compound  space group  functional  compression modulus [GPa]  experiment
trigonal Sc3Sb2Se  P-3m1  r2SCAN+rVV10  76  -
orthorhombic Cr5O12  Pbcn  r2SCAN+U  68  -
monoclinic PtCu2Y2Sr2BaO10  Cm  r2SCAN+U  116  -
orthorhombic AlCdAgTe3  C2221  r2SCAN+rVV10  47  -
InRuO4  P2/c  r²SCAN  188  -
rhombohedral Sb4Te3  R-3m  r2SCAN+rVV10  34  -
tetragonal Ti2Ba2O5  P4/mmm  r²SCAN  132  -
rhombohedral Ni3SeO6  R3  r2SCAN+U  186  -
monoclinic HfSc5N5  C2/m  r²SCAN  193  -
ilmenite-type TiZnO3  R-3  r2SCAN+rVV10  200  -
rhombohedral Ni7Sr9O21  R-3c  r2SCAN+U  117  -
Ca5Au3  I4/mcm  r2SCAN+rVV10  43  -
tetragonal Zr4BN  I-4m2  r²SCAN  137  -
orthorhombic ZrCaO3  -  r2SCAN+rVV10  167  bulk modulus = 154 GPa (GdFeO3-type perovskite, isothermal, from high-pressure compression)
orthorhombic Zr2HfN4  Cmcm  r2SCAN+rVV10  244  -
Ni4Ta2O9  P-3c1  r2SCAN+U  192  -
MgHgSe2  P-4m2  r2SCAN+rVV10  52  -
cubic RhNiHf4  F-43m  r²SCAN  152  -
tetragonal PbZn2SiP4  I-4  r²SCAN  77  -
monoclinic PdNi3Si4  P21/m  r²SCAN  176  -
PdBi  P63/mmc  r²SCAN  100  -
ZrTaPt6  P63/mmc  r²SCAN  263  -
NaCdSbS3  C2/c  r²SCAN  23  -
ilmenite-type NbNaO3  -  GGA-PBEsol  82  NbNaO3 (Pbcm): bulk modulus = 157.5 GPa (298 K)
hexagonal Ga3Co2Th  P6/mmm  r²SCAN  131  -
double perovskite ReMnBa2O6  -  r²SCAN  137  -
rhombohedral PbNiB2O6  R-3  r2SCAN+U  156  -
monoclinic SbAsSe3  P21/c  r2SCAN+rVV10  20  -
hexagonal In9Ni2K  P6/mmm  GGA-PBEsol  51  -
Y4Cu2AuSb8  I-42m  r2SCAN+rVV10  76  -
tetragonal Sn2Mg2Ba  P4/nmm  r²SCAN  41  -
monoclinic CdAg2GeTe3S  Cm  r2SCAN+rVV10  46  -